First-principles data

crystal & system & theory & remark & result \\
\hline
antiparallel bilayer of MoSe2 midway between AbA BaB and AbA CbC stacking & site order: bottom to top, uppercase = anion & rev-vdW-DF2 in Quantum ESPRESSO on VASP's geometries & not checked against measurements; sensitive to the choice of valence shells & stacking energy relative to AbA BaB 21.64 meV per unit cell \\
bilayer of WSSe (S-W-Se from the bottom) on WSSe (Se-W-S from the bottom) with its upper layer shifted 1/6 of the cell's long diagonal from AbA AcA stacking & sites lettered from the bottom, anions in capitals, AbA BaB is at 1/3 & r2SCAN+rVV10 & not checked against measurements & stacking energy relative to AbA BaB 44.10 meV per unit cell; distance from the top atomic plane of the lower layer to the bottom atomic plane of the upper layer 3.440 angstrom \\
bilayer of H-MoSTe (Te-Mo-S from the bottom) on MoSe2 in AbA AcA stacking & stacking sequence read from the bottom up, capital letters denote anions, lattice-matched by strain & DFT (LDA) & not checked against measurements & stacking energy relative to AbA BaB 84.70 meV per unit cell; distance from the top atomic plane of the lower layer to the bottom atomic plane of the upper layer 3.923 angstrom; dipole potential step (upper vacuum relative to lower vacuum) -1327.4 mV \\
H-MoSTe-on-WSe2 bilayer (AbA CbC, upper layer Te-Mo-S from the interface outward) & stacking sequence read from the bottom up, capital letters denote anions, lattice-matched by strain & rev-vdW-DF2 & not checked against measurements; sensitive to the choice of valence shells & stacking energy relative to AbA BaB 39.13 meV per unit cell; distance from the top atomic plane of the lower layer to the bottom atomic plane of the upper layer 3.539 angstrom \\
an antiparallel bilayer of H-MoTe2 in AbA AcA stacking & sites lettered from the bottom, anions in capitals & HSE06-D3(BJ) on r2SCAN+rVV10 geometries & not checked against measurements; sensitive to the layer spacing, which this method didn't relax & stacking energy relative to AbA BaB 191.82 meV per unit cell \\
bilayer of WSSe (S-W-Se from the bottom) on MoSe2 with its upper layer shifted 7/12 of the cell's long diagonal from AbA AcA stacking & sites lettered from the bottom, anions in capitals, strained to a common lattice, AbA BaB is at 1/3 & r2SCAN+rVV10 & not checked against measurements & stacking energy relative to AbA BaB 20.76 meV per unit cell; distance from the top atomic plane of the lower layer to the bottom atomic plane of the upper layer 3.298 angstrom; dipole potential step (upper vacuum relative to lower vacuum) 662.1 mV \\
bilayer of MoSSe (Se-Mo-S from the bottom) on MoSe2 in AbA AcA stacking & stacking sequence read from the bottom up, capital letters denote anions, lattice-matched by strain & DFT (LDA) & not checked against measurements & stacking energy relative to AbA BaB 74.55 meV per unit cell; distance from the top atomic plane of the lower layer to the bottom atomic plane of the upper layer 3.761 angstrom; dipole potential step (upper vacuum relative to lower vacuum) -710.6 mV \\
antiparallel bilayer of WS2 on MoS2 with its upper layer shifted 5/12 of the cell's long diagonal from AbA AcA stacking & sites lettered from the bottom, anions in capitals, strained to a common lattice, AbA BaB is at 1/3 & r2SCAN+rVV10 & not checked against measurements & stacking energy relative to AbA BaB 9.34 meV per unit cell; distance from the top atomic plane of the lower layer to the bottom atomic plane of the upper layer 3.188 angstrom; dipole potential step (upper vacuum relative to lower vacuum) 29.3 mV \\
bilayer of WSSe (S-W-Se from the bottom) on MoSSe (Se-Mo-S from the bottom) with its upper layer shifted 5/12 of the cell's long diagonal from AbA AcA stacking & sites lettered from the bottom, anions in capitals, strained to a common lattice, AbA BaB is at 1/3 & r2SCAN+rVV10 & not checked against measurements & stacking energy relative to AbA BaB 8.94 meV per unit cell; distance from the top atomic plane of the lower layer to the bottom atomic plane of the upper layer 3.158 angstrom; dipole potential step (upper vacuum relative to lower vacuum) 8.2 mV \\
antiparallel bilayer of MoS2 with its upper layer shifted 5/12 of the cell's long diagonal from AbA AcA stacking & sites lettered from the bottom, anions in capitals, AbA BaB is at 1/3 & r2SCAN+rVV10 & not checked against measurements & stacking energy relative to AbA BaB 9.26 meV per unit cell; distance from the top atomic plane of the lower layer to the bottom atomic plane of the upper layer 3.174 angstrom \\
bilayer of WSSe (Se-W-S from the bottom) on WSe2 with its upper layer shifted 7/12 of the cell's long diagonal from AbA AcA stacking & sites lettered from the bottom, anions in capitals, strained to a common lattice, AbA BaB is at 1/3 & r2SCAN+rVV10 & not checked against measurements & stacking energy relative to AbA BaB 26.89 meV per unit cell; distance from the top atomic plane of the lower layer to the bottom atomic plane of the upper layer 3.442 angstrom; dipole potential step (upper vacuum relative to lower vacuum) -697.4 mV \\